| Crystal | System | Theory | Remark | log10 of the site-normalized net reaction rate in s⁻¹ at 150 °C, with competing channels neglected | log10 of the site-normalized net reaction rate in s⁻¹ at 250 °C, with competing channels neglected | log10 of the site-normalized net reaction rate in s⁻¹ at 350 °C, with competing channels neglected |
|---|---|---|---|---|---|---|
| a-HfO2 with a surface OH coverage of 6.7 per nm² | reaction O-H* + HfCl4 → O-HfCl3* + HCl at a full inhibitor layer of p-toluidine (bound by toluidine + OH* → C7H8N* + H2O; 4.2 per nm²), surface cell area 1.19 nm², p = 10 Pa | transition-state theory on ωB97M-V//r2SCAN+rVV10 | not checked against measurements; an unconfirmed saddle; one patch of a glass that a learned potential made; other bonds change too; with estimated vibrations | -14.2 | -11.7 | -10.0 |